{"compound": "dissociative electron capture by gaseous HfH2F2 to give HfHF2⁻ and atomic hydrogen", "method": "r2SCAN-D4//ωB97X-D3(BJ)", "remark": "not checked against measurements", "0 K thermochemical limit for the reaction [eV]": 2.59}
{"compound": "aqueous conversion of [Ni(C6H4O2)2(H2O)2]²⁻ (octahedral, triplet, ligand bound by 4 phenolic O) to [Ni(C6H4O2)2]²⁻ (square planar, singlet, ligand bound by 4 phenolic O)", "system": "balanced by liquid water; ligand, in any protonation state: catecholate", "method": "PBE0-D3(BJ)/SMD//B3LYP-D4 with no outer waters", "remark": "not checked against measurements", "standard-state Gibbs free energy change (25 °C) [kJ/mol]": 7.3}